Calculated properties

- NaAlSi (P4/nmm), (100) surface, 12.3 Å film: PBE+D3(BJ) density of states within about 0.2 eV of the Fermi level 0.079 states/eV per atom
- NiSi, thin (100)-oriented layer, about 10 Å thick, with aluminum in place of the outermost silicon: DFT (PBEsol) density of states within about 0.2 eV of the Fermi level 0.448 states/eV per atom
- Li2RuSb2(010) (Cmcm), 7.0 Å slab: DFT (PBEsol) density of states within about 0.2 eV of the Fermi level 0.409 states/eV per atom
- bcc Fe(001) (Im-3m), 8.5 Å slab: DFT (PBE) density of states within about 0.2 eV of the Fermi level 1.101 states/eV per atom, spin polarisation near the Fermi level -42.72 %, largest spin moment on one atom 2.943 μB
- Mn2CoNi(110) (P4/mmm), 4.0 Å slab: DFT (PBEsol) (remark: doubtful) density of states within about 0.2 eV of the Fermi level 1.382 states/eV per atom, spin polarisation near the Fermi level 14.84 %
- WMo (Cmmm), (010) surface, 11.2 Å film: DFT (PBE) density of states within about 0.2 eV of the Fermi level 0.766 states/eV per atom
- β-Sn (I41/amd), (110) surface, 4.2 Å film: LDA (VWN) (remark: doubtful) density of states within about 0.2 eV of the Fermi level 0.576 states/eV per atom
- YNi, thin (001)-oriented layer, about 11 Å thick, with chromium in place of the outermost nickel: DFT (PBE) density of states within about 0.2 eV of the Fermi level 0.923 states/eV per atom, spin polarisation near the Fermi level -12.71 %, largest spin moment on one atom 3.714 μB
- MnCoP (Pnma), (010) surface, 6.8 Å film: DFT (PBE) density of states within about 0.2 eV of the Fermi level 0.659 states/eV per atom, spin polarisation near the Fermi level -14.39 %, largest spin moment on one atom 3.110 μB
- Ir2B3(100) (C2/m), 20.9 Å slab: optB88-vdW density of states within about 0.2 eV of the Fermi level 0.284 states/eV per atom
- AlCu (C2/m): DFT (PBEsol) density of states within about 0.2 eV of the Fermi level 0.307 states/eV per atom, mean Fermi velocity 9.565 10⁵ m/s
- RuCu(10-10) (R-3m), 5.3 Å slab: DFT (PBEsol) density of states within about 0.2 eV of the Fermi level 1.513 states/eV per atom